{"compound": "CsMg₂Cd₂As₃", "space_group": "P-4m2", "method": "r2SCAN", "hole mass (harmonic mean over directions) [m_e]": 0.443, "shear modulus (Hill average) [GPa]": 18.68, "Young's modulus (Hill average) [GPa]": 46.52, "elastic constant C11 [GPa]": 79.57, "elastic constant C12 [GPa]": 14.00}
{"compound": "W₃ReO₁₂", "space_group": "Cm", "method": "PBEsol", "theoretical band gap [eV]": 0.0}
{"compound": "C₁₈H₁₀F₆", "space_group": "P-1", "system": "at a pressure of 6 GPa", "method": "HSE06+D3", "theoretical band gap [eV]": 1.6}
{"compound": "post-perovskite Fe2O3", "space_group": "Cmcm", "system": "-0.8% biaxial strain in the (001) plane", "method": "PBEsol", "remark": "doubtful", "energy relative to the unstrained cell [meV/atom]": 1.554, "mean in-plane stress, positive in tension [GPa]": -3.607}
{"compound": "Mn4Co5", "space_group": "I4/mmm", "system": "+3.6% uniaxial strain along [100], other dimensions held", "method": "HSE06", "net magnetic moment [μB per atom]": 2.7}
{"compound": "IrPtCuAl6", "space_group": "P4mm", "method": "HSE12s", "theoretical band gap [eV]": 0.0}
{"compound": "β-GeTe", "method": "optB86b-vdW", "theoretical smallest direct gap [eV]": 0.375}
{"compound": "GaAl₅As₆", "space_group": "Pmm2", "system": "ε_biax = +2.4% in the (001) plane", "method": "PBEsol", "longest distance from Al to its first shell of neighbours [Å]": 2.482, "strain normal to the (001) plane [%]": -2.472}
{"compound": "Fe₃CoPtNi₇", "space_group": "Pmm2", "method": "PET-OMat-S (machine-learned potential)", "lowest optical phonon at the zone centre (negative if imaginary) [cm⁻¹]": 96.29}
{"compound": "AlB₄NP₄", "space_group": "R3m", "method": "LDA", "density of states within about 0.2 eV of the Fermi level [states/eV per atom]": 0.191}
{"compound": "α-Mg", "method": "r2SCAN", "lattice constant a [Å]": 3.171, "lattice constant c [Å]": 5.148, "density [g/cm³]": 1.800, "mean distance to the nearest neighbour [Å]": 3.159, "shortest distance from Mg to its first shell of neighbours [Å]": 3.159, "longest distance from Mg to its first shell of neighbours [Å]": 3.171, "measured": "a = 3.209, c = 5.21 Å (hcp, 298 K), density = 1.74 g/cm³ (HCP, 298 K)"}
{"compound": "Sr₂Y₂O₂S₃", "space_group": "C2/m", "system": "constrained to the Sr₂Bi₂O₂S₃ lattice", "method": "r2SCAN", "remark": "doubtful", "mean electron effective mass [electron masses]": 0.71}
{"compound": "Ti₄IrCo", "space_group": "P4/mmm", "system": "applied [100]–[001] shear of +1.2%", "method": "AM05+SOC", "remark": "doubtful: the run may have ended in a false, metastable or unconverged electronic or spin state", "net magnetic moment [μB per atom]": 0.0}
{"compound": "CaSc₂FeO₆", "space_group": "R-3", "method": "LAK", "theoretical band gap [eV]": 0.9}
{"compound": "alpha-KrF₂", "space_group": "I4/mmm", "system": "at a pressure of 2 GPa", "method": "LDA", "theoretical band gap [eV]": 3.0}
{"compound": "NiAgB2Br8", "space_group": "P-3m1", "method": "MGGAC", "spin polarisation near the Fermi level [%]": -95.87, "largest spin moment on one atom [μB]": 0.966}